Simulation summary

Within r2SCAN, trigonal Al4NbCN4 [P3m1, No. 156] is found to have a net magnetization of 0.00 μB per atom.

tetragonal TiGeTe [P4/nmm, No. 129] was studied in PBEsol, where its calculated density equals 7.32 g/cc and its DOS at E_F equals 0.32 per eV per atom.

monoclinic AcBO3 [P21/m, No. 11] was studied in r2SCAN, where its net magnetization equals 0.00 μB per atom.

Within r2SCAN, tetragonal Ba4Hf3PoO12 [I4/m, No. 87] is found to have a calculated E_g (direct) of 3.78 eV and a calculated fundamental gap including spin–orbit effects of 2.67 eV.

Nb2SnC MAX phase [P63/mmc, No. 194] was studied in r2SCAN, from the optical spectrum, where its Drude plasma frequency equals 5.50 eV.

Ba2SrSi [P4/nmm] was studied in r2SCAN, where its calculated density equals 3.65 g/cc and its cohesive energy (E_coh) equals 2.94 eV atom⁻¹.

Within r2SCAN, cubic BaSrInNbO6 [F-43m, No. 216] is found to have a calculated density of 6.27 g/cc, an energy above the lowest-energy combination of other phases of 23 meV per atom and a cohesive energy (E_coh) of 5.85 eV atom⁻¹.

Within PBEsol, fully quasi-harmonic, Y4H5 [P-42m] is found to have an average linear CTE at room temperature from full quasi-harmonic PBEsol calculations of 7.1 ppm/°C.

Fe2OF3 [Amm2] was studied in r2SCAN+U, where its E_form equals -2.30 eV atom⁻¹.

Within PBE, Tl2PtHfS4 [I4/mcm] is found to have an E_form of -0.77 eV atom⁻¹.

hexagonal LaAgCd [P-62m, No. 189] was studied in isotropic Eliashberg theory in PBEsol, where its isotropic Eliashberg T_c equals 2.0 K.

Within r2SCAN, cubic NaMgF3 (remark: without LO-TO splitting) is found to have a maximum zone-center phonon frequency (no LO-TO splitting) of 561 1/cm.

monoclinic SbB3O6 [C2, No. 5] was studied in HSE06, where its net magnetization equals 0.00 μB per atom.

Within PBEsol, hexagonal ordered Mg0.125Zn0.875 [P-6m2, No. 187] (wavelength: 532, thickness: 10) is found to have a chroma C* of 1, a planar-surface α_s of 14 %, a daylight transmittance at a film thickness of 10 nm of 10 %, a spectral width of the hyperbolic region of 0.00 eV and a ΔR between polarizations at 532 nm of 3 points.

Within PBEsol, tetragonal PdAu2Zn [P4/mmm, No. 123] is found to have a smallest principal value of the phonon-limited resistivity tensor at room temperature of 6.99 μΩ·cm, a maximum-to-minimum directional resistivity ratio of 1.97, a phonon-limited electrical resistivity at 77 K from the Ziman formula of 1.73 μΩ·cm, a phonon-limited (1/ρ)(dρ/dT) at room temperature of 0.34 % per K, a Drude scattering time τ at room temperature of 27.6 fs and a plasma frequency (PBEsol) of 4.60 eV.

Within r2SCAN, MgIr7 [Fm-3m] is found to have an E_form of -0.15 eV atom⁻¹.

cubic Cs2NaLuF6 [Fm-3m, No. 225] was studied in r2SCAN, where its static ε_r equals 7.3.

Within HSE06, orthorhombic CrSe [Cccm, No. 66] is found to have a calculated E_gap of 2.03 eV.

Zr2PCl2 [R-3m] was studied in optB86b-vdW, where its E_form equals -1.68 eV atom⁻¹.

cubic TiMoRe2 [Fm-3m, No. 225] was studied in r2SCAN, where its cell volume per atom equals 15.1 Å^3/atom.

Within r2SCAN+rVV10, tetragonal CaSnTe2 [P4/nmm, No. 129] is found to have an E_form of -1.09 eV atom⁻¹.

cubic PtAlP [F-43m, No. 216] was studied in r2SCAN, where its cell volume per atom equals 16.4 Å^3/atom.

Within r2SCAN+rVV10, monoclinic NaMo3S3 [C2/m, No. 12] is found to have a cell volume per atom of 20.1 Å^3/atom.

Within r2SCAN, rhombohedral Mg2Pd2Sn [R-3m, No. 166] is found to have a current spin polarization P (majority minus minority) of 0.0 %.